DFT results

With DFT (r2SCAN), we obtain for Ta6W5Rh (Immm) a reflectivity at 450 nm of 52 %, a reflectivity at 550 nm of 57 %, a reflectivity at 633 nm of 61 % and a reflectivity at 650 nm of 61 %. Calculations on CaLaIn (P63/mmc) with DFT (r2SCAN) yield a reflectivity at 450 nm of 52 %, a reflectivity at 550 nm of 57 %, a reflectivity at 633 nm of 56 % and a reflectivity at 650 nm of 56 %. Calculations on intermetallic Ti₃Ir (Immm, orthorhombic) with DFT (r2SCAN) yield a reflectivity at 450 nm of 52 %, a reflectivity at 550 nm of 59 %, a reflectivity at 633 nm of 61 % and a reflectivity at 650 nm of 61 %. Calculations on rubidium barium bismuth oxide (Rb₂BaBi₂O₇) (I4/mmm, tetragonal) with DFT (r2SCAN) yield a reflectivity at 450 nm of 15 %, a reflectivity at 550 nm of 14 %, a reflectivity at 633 nm of 14 % and a reflectivity at 650 nm of 13 %. Calculations on intermetallic Ag₃ZnAl₄ (Immm, orthorhombic) with DFT (r2SCAN) yield a reflectivity at 450 nm of 71 %, a reflectivity at 550 nm of 71 %, a reflectivity at 633 nm of 69 % and a reflectivity at 650 nm of 69 %. With DFT (r2SCAN), we obtain for intermetallic TiNiRh₄Zn₂ (P4/mmm, tetragonal) a reflectivity at 450 nm of 59 %, a reflectivity at 550 nm of 60 %, a reflectivity at 633 nm of 58 % and a reflectivity at 650 nm of 58 %. Calculations on SrPt2InSn (P21/m) with DFT (r2SCAN) yield a reflectivity at 450 nm of 49 %, a reflectivity at 550 nm of 64 %, a reflectivity at 633 nm of 67 % and a reflectivity at 650 nm of 67 %. Calculations on Sr₂Pd₆SiP (R-3m, rhombohedral) with DFT (r2SCAN) yield a reflectivity at 450 nm of 48 %, a reflectivity at 550 nm of 48 %, a reflectivity at 633 nm of 47 % and a reflectivity at 650 nm of 46 %. With DFT (r2SCAN), we obtain for intermetallic MgAg₈Ga₂ (C2/m, monoclinic) a reflectivity at 450 nm of 71 %, a reflectivity at 550 nm of 74 %, a reflectivity at 633 nm of 76 % and a reflectivity at 650 nm of 77 %. With DFT (r2SCAN), we obtain for TiVB4 (P6/mmm) a reflectivity at 450 nm of 51 %, a reflectivity at 550 nm of 52 %, a reflectivity at 633 nm of 51 % and a reflectivity at 650 nm of 51 %. With DFT (r2SCAN), we obtain for intermetallic Au₃Zn₄ (Immm, orthorhombic) a reflectivity at 450 nm of 67 %, a reflectivity at 550 nm of 72 %, a reflectivity at 633 nm of 80 % and a reflectivity at 650 nm of 82 %. Calculations on intermetallic TiCoCuIn (F-43m, cubic) with DFT (r2SCAN) yield a reflectivity at 450 nm of 43 %, a reflectivity at 550 nm of 45 %, a reflectivity at 633 nm of 44 % and a reflectivity at 650 nm of 46 %. Calculations on intermetallic NiAuZn₂ (P4/mmm, tetragonal) with DFT (r2SCAN) yield a reflectivity at 450 nm of 42 %, a reflectivity at 550 nm of 49 %, a reflectivity at 633 nm of 65 % and a reflectivity at 650 nm of 68 %. With DFT (r2SCAN), we obtain for intermetallic Ti₄PdZn₅ (P4/mmm, tetragonal) a reflectivity at 450 nm of 49 %, a reflectivity at 550 nm of 54 %, a reflectivity at 633 nm of 57 % and a reflectivity at 650 nm of 58 %. Calculations on iron silicide (Fe₃Si) (Pm-3n, cubic) with DFT (r2SCAN) yield a reflectivity at 450 nm of 64 %, a reflectivity at 550 nm of 60 %, a reflectivity at 633 nm of 58 % and a reflectivity at 650 nm of 58 %. Calculations on ordered Y₂BiTe₀.₅Se₀.₅ (P2/m, monoclinic) with r2SCAN+rVV10 yield a reflectivity at 450 nm of 36 %, a reflectivity at 550 nm of 31 %, a reflectivity at 633 nm of 30 % and a reflectivity at 650 nm of 29 %. With DFT (r2SCAN), we obtain for intermetallic Y₆Rh₅Cu (Cmmm, orthorhombic) a reflectivity at 450 nm of 35 %, a reflectivity at 550 nm of 44 %, a reflectivity at 633 nm of 56 % and a reflectivity at 650 nm of 58 %. With DFT (r2SCAN), we obtain for intermetallic MgBe₁₃ (Fm-3c, cubic) a reflectivity at 450 nm of 59 %, a reflectivity at 550 nm of 62 %, a reflectivity at 633 nm of 58 % and a reflectivity at 650 nm of 57 %. Calculations on intermetallic VFe₄Rh (Cmmm, orthorhombic) with DFT (r2SCAN) yield a reflectivity at 450 nm of 60 %, a reflectivity at 550 nm of 54 %, a reflectivity at 633 nm of 54 % and a reflectivity at 650 nm of 54 %. With DFT (r2SCAN), we obtain for LaNiCN (P4/nmm, tetragonal) a reflectivity at 450 nm of 36 %, a reflectivity at 550 nm of 31 %, a reflectivity at 633 nm of 26 % and a reflectivity at 650 nm of 25 %. Calculations on KTi3Bi5 (P6/mmm) with r2SCAN+rVV10 yield a reflectivity at 450 nm of 41 %, a reflectivity at 550 nm of 44 %, a reflectivity at 633 nm of 34 % and a reflectivity at 650 nm of 35 %. With DFT (r2SCAN), we obtain for scandium rhodium indium silicide (Sc₂Rh₅InSi₂) (P4/mbm, tetragonal) a reflectivity at 450 nm of 44 %, a reflectivity at 550 nm of 52 %, a reflectivity at 633 nm of 55 % and a reflectivity at 650 nm of 56 %. With DFT (r2SCAN), we obtain for yttrium nickel germanide (YNiGe₃) (Cmmm, orthorhombic) a reflectivity at 450 nm of 50 %, a reflectivity at 550 nm of 54 %, a reflectivity at 633 nm of 56 % and a reflectivity at 650 nm of 57 %. With DFT (r2SCAN), we obtain for intermetallic FeNi₂Au (Pmmm, orthorhombic) a reflectivity at 450 nm of 63 %, a reflectivity at 550 nm of 66 %, a reflectivity at 633 nm of 67 % and a reflectivity at 650 nm of 67 %. Calculations on ThSb (Pm-3m) with r2SCAN+rVV10 yield a reflectivity at 450 nm of 56 %, a reflectivity at 550 nm of 51 %, a reflectivity at 633 nm of 47 % and a reflectivity at 650 nm of 46 %. With DFT (r2SCAN), we obtain for intermetallic LiSc₂MgHg₄ (R-3m, rhombohedral) a reflectivity at 450 nm of 54 %, a reflectivity at 550 nm of 43 %, a reflectivity at 633 nm of 48 % and a reflectivity at 650 nm of 50 %. Calculations on intermetallic RhCu (Pmmn, orthorhombic) with DFT (r2SCAN) yield a reflectivity at 450 nm of 67 %, a reflectivity at 550 nm of 68 %, a reflectivity at 633 nm of 71 % and a reflectivity at 650 nm of 71 %. With DFT (r2SCAN), we obtain for intermetallic Pd₆AgZn (C2/m, monoclinic) a reflectivity at 450 nm of 57 %, a reflectivity at 550 nm of 63 %, a reflectivity at 633 nm of 65 % and a reflectivity at 650 nm of 65 %. With r2SCAN+rVV10, we obtain for intermetallic BaPd₂Bi₂ (P2₁/m, monoclinic) a reflectivity at 450 nm of 33 %, a reflectivity at 550 nm of 38 %, a reflectivity at 633 nm of 54 % and a reflectivity at 650 nm of 55 %. Calculations on Sr3Pd7B2 (R-3m) with DFT (r2SCAN) yield a reflectivity at 450 nm of 48 %, a reflectivity at 550 nm of 50 %, a reflectivity at 633 nm of 52 % and a reflectivity at 650 nm of 52 %. Calculations on Sr2Ag4InBi3 (P-4m2) with r2SCAN+rVV10 yield a reflectivity at 450 nm of 41 %, a reflectivity at 550 nm of 41 %, a reflectivity at 633 nm of 43 % and a reflectivity at 650 nm of 44 %. With DFT (r2SCAN), we obtain for CrMnFeAl (R3m) a reflectivity at 450 nm of 52 %, a reflectivity at 550 nm of 58 %, a reflectivity at 633 nm of 55 % and a reflectivity at 650 nm of 54 %.